First-principles data

crystal; case; functional; remark; ETS − E(gas-phase reactant) [eV]
H2* → 2 H* on Me-amd-precovered Ru(10-15) (2.4 Me-amd nm⁻²); 1.69 nm² cell, Me-amd: N,N'-dimethylacetamidinate; optB88-vdW//rev-vdW-DF2; "the same calculation in rev-vdW-DF2 missed its lab check on clean surfaces' barriers; any barrier to entering the layer is left out"; 0.06
Ir(CH2CHCH2)(CO)3* → Ir(CH2CHCH)(CO)3* + H* on Ir(111) already carrying 3.1 × 10¹⁴ CH2CHCH2/cm²; slab cell with a surface area of 1.61 nm²; optB88-vdW//rev-vdW-DF2; "the same calculation in rev-vdW-DF2 missed its lab check on clean surfaces' barriers; the barrier may be far too high, as the path may not begin at the reactant's lowest pose"; -1.95
reaction (CH3)2NNH2* → CH3N(CH2)NH2* + H* on Mo(110) with 1.1 toluene per nm² preadsorbed; slab cell with a surface area of 1.75 nm²; RPBE//rev-vdW-DF2; any barrier to entering the layer is left out; 0.27